Task: estimate the transition-state theory on optB88-vdW//r²SCAN+rVV10 result for the reaction MoOF4 → MoF4* + O* at a full inhibitor layer of aniline (bound by aniline → C6H6N* + ½ H2; 2.0 per nm²) on clean W(110) surface (in-plane cell area 1.48 nm², pressure of the gas 10 Pa) (remark: not checked against measurements; with estimated vibrations).
Answer: log10(r_net / s⁻¹) per site at 250 °C, competing reactions neglected 4.2, log10(r_net / s⁻¹) per site at 400 °C, competing reactions neglected 4.0 and log10(r_net / s⁻¹) per site at 550 °C, competing reactions neglected 3.7

Q: What does transition-state theory on HSE06-D3(BJ)//r²SCAN+rVV10 give for the reaction [C4H9S]* + Hf(NMe2)4 → NMe2* + [C4H9S]Hf(NMe2)3 (Hf(NMe2)4 = tetrakis(dimethylamido)hafnium) at a full inhibitor layer of butanethiol (bound by BuSH + OH* → C4H9S* + H2O; 3.0 per nm²), less one molecule per cell, on hydroxylated monoclinic ZrO2(-111), with 4.5 bridging OH per nm² (1.33 nm² cell, gas at 10 Pa) (remark: not checked against measurements; no saddle was found; the adsorbed product is only the whole precursor, with a bridging ligand; the products lie above the transition state; with estimated vibrations)?
A: The log10(r_net / s⁻¹) per site at 150 °C, competing reactions neglected is -6.5, the log10(r_net / s⁻¹) per site at 250 °C, competing reactions neglected is -4.6 and the log10(r_net / s⁻¹) per site at 350 °C, competing reactions neglected is -3.4.

Task: estimate the transition-state theory on r²SCAN+rVV10 result for the reaction Ru(tmm)(CO)3 → Ru(CO)3* + tmm* (Ru(tmm)(CO)3 = tricarbonyl(trimethylenemethane)ruthenium) at a full inhibitor layer of aniline (bound by aniline → C6H6N* + ½ H2; 5.4 per nm²), less one molecule per cell, on clean Cu(111) surface (in-plane cell area 1.48 nm², pressure of the gas 10 Pa) (remark: not checked against measurements; the product can fall back, so it assumes a further step that takes 1 s; the top may be a constrained point on the way into the layer; with estimated vibrations).
Answer: log10(r_net / s⁻¹) per site at 150 °C, competing reactions neglected -28.6, log10(r_net / s⁻¹) per site at 250 °C, competing reactions neglected -25.6 and log10(r_net / s⁻¹) per site at 350 °C, competing reactions neglected -23.6

Task: estimate the transition-state theory on rev-vdW-DF2//r²SCAN+rVV10 result for the reaction hexyne → C6H10(HO)* (in which the surface's Si-O bond parts, with what it took from the surface in brackets; hexyne = 3-hexyne) on a-SiO2 with an OH site density of 4.1 sites/nm² (in-plane cell area 1.45 nm², pressure of the gas 10 Pa) (remark: this method missed its lab check on sticking probabilities; one patch of a glass that a learned potential made; the slab has a lower form; with estimated vibrations).
Answer: log10(r_net / s⁻¹) per site at 150 °C, competing reactions neglected -14.1, log10(r_net / s⁻¹) per site at 250 °C, competing reactions neglected -11.6, log10(r_net / s⁻¹) per site at 350 °C, competing reactions neglected -10.0 and log10(r_net / s⁻¹) per site at 450 °C, competing reactions neglected -8.9